Calculated properties

bare MgO(100), surface Mg atom (bonded to 5 O, and to N of the adsorbate; 0.1 Å above the adsorbate-free surface's top heavy atom) beside intact adsorbed HNMe2, coverage 0.71 per nm² by PBEsol ΔSCF on r2SCAN+rVV10 geometries → Mg 2p3/2 core-level shift with respect to the substrate line 0.37 eV